DFT results

* α-cristobalite SiO2(101) with 4.9 single silanols per nm², C atom (in a molecule with no bond to the surface; bonded to 3 H and N; one of 4 alike) of intact adsorbed tetramethylethylenediamine, coverage 0.61 per nm²: PBEsol ΔSCF on r2SCAN+rVV10 geometries (remark: its lab check passed, but had no case like this) C 1s core-level binding energy (CLBE, from the surface's pre-adsorption vacuum level, aligned to one measured peak) 291.75 eV
* amorphous HfO₂ surface at a coverage of 6.7 F atoms per nm², C atom (bonded to 3 H and O) of intact adsorbed MeOH, at a coverage of 0.84/nm²: HSE06 ΔSCF on r2SCAN+rVV10 geometries (remark: its lab check passed, but had no case like this; one small patch, and a learned potential made the glass; the surface is metastable, as it has a lower form; a bond of the surface opens) C 1s core-level binding energy (CLBE, from the surface's pre-adsorption vacuum level, aligned to one measured peak) 292.73 eV
* bare (100)-oriented germanium surface with asymmetric dimers in a primitive (2×2) pattern, C atom (bonded to 2 C and F; one of 2 alike) of intact adsorbed hexafluorobutadiene, at a coverage of 0.78/nm²: HSE06 ΔSCF on r2SCAN+rVV10 geometries (remark: its lab check passed, but had no case like this; less sure, as electrons probably drifted into a level that the hole pulls down) C 1s core-level binding energy (CLBE, from the surface's pre-adsorption vacuum level, aligned to one measured peak) 291.70 eV
* OH-terminated amorphous Al₂O₃ (7.2 OH nm⁻²), C atom (bonded to 3 H and C) of intact adsorbed HexSH, at a coverage of 0.45/nm²: r2SCAN ΔSCF on r2SCAN+rVV10 geometries (remark: its lab check passed, but had no case like this; one small patch, and a learned potential made the glass; the surface is metastable, as it has a lower form) C 1s core-level binding energy (CLBE, from the surface's pre-adsorption vacuum level, aligned to one measured peak) 289.41 eV
* Si(100)-(2×1), with one OH and one H on each dimer, and every OH on the same side of the row, C atom (in a molecule with no bond to the surface; bonded to 2 O and C) of intact adsorbed EtCOOH, coverage 0.85 per nm²: PBEsol ΔSCF on r2SCAN+rVV10 geometries (remark: the surface is metastable, as it has a lower form; at best metastable, as a reacted form is lower; less sure, as electrons probably drifted into a level that the hole pulls down) C 1s core-level binding energy (CLBE, from the surface's pre-adsorption vacuum level, aligned to one measured peak) 293.34 eV
* clean Al(111) surface, C atom (in CO; bonded to O, and to Al of the surface) of the adsorbed product of the step CoCp(CO)2 → Co(C5H5)(CO)* + CO*, at a coverage of 0.91/nm²: PBEsol ΔSCF on r2SCAN+rVV10 geometries (remark: its lab check passed, but had no case like this; the product may have lower forms) C 1s BE (vs. EF, one-point calibration to experiment) 285.75 eV
* hydroxylated wurtzite ZnO(0001), with 5.6 bridging OH per nm², C atom (in C10H14InO4; bonded to O and 2 C; one of 4 alike) of the adsorbed product of the step O-H* + In(acac)3 → O-In(acac)2* + Hacac, coverage 0.92 per nm²: r2SCAN ΔSCF on r2SCAN+rVV10 geometries (remark: its lab check passed, but had no case like this; the slab has an unscreened polarization field; the slab's own field lowers the top's lines by roughly 0.2 eV against the substrate's; the product may have lower forms; less sure, as electrons probably drifted into a level that the hole pulls down) C 1s core-level binding energy (CLBE, from the surface's pre-adsorption vacuum level, aligned to one measured peak) 290.56 eV
* Si₃N₄ (amorphous, 4.3 NH₂ + 4.3 NH per nm²), C atom (in C11H20O2; bonded to 4 C; C-C 1.52 to 1.54 Å) of reacted 2,2,6,6-tetramethyl-3,5-heptanedione (enol) (inserted into a surface Si-N bond), at a coverage of 0.43/nm²: HSE06 ΔSCF on r2SCAN+rVV10 geometries (remark: its lab check passed, but had no case like this; one small patch, and a learned potential made the glass; the surface is metastable, as it has a lower form; other products may be lower) C 1s core-level binding energy (CLBE, from the surface's pre-adsorption vacuum level, aligned to one measured peak) 289.78 eV